Calculated properties

When trigonal VFeGaC [P-3m1] is calculated with r2SCAN (remark: metallic, and in good metals electrons carry most of the heat), the ratio of bulk modulus to shear modulus is 1.59, the longitudinal sound velocity is 6.95 km s⁻¹, the speed of sound (transverse waves) is 4.07 km s⁻¹, the Debye velocity is 4.51 km s⁻¹, the Debye temperature T<sub>D</sub> is 599 K and the κ<sub>ph</sub>,min is 1.7 W/(m K).

We ran r2SCAN on hexagonal Mg<sub>3</sub>IrCu<sub>2</sub>In<sub>3</sub> [P-62m] (remark: metallic, and in good metals electrons carry most of the heat) and found that its ratio of bulk modulus to shear modulus is 2.32, its longitudinal sound velocity is 4.07 km s⁻¹, its speed of sound (transverse waves) is 2.13 km s⁻¹, its Debye velocity is 2.38 km s⁻¹, its Debye temperature T<sub>D</sub> is 271 K and its κ<sub>ph</sub>,min is 0.68 W/(m K).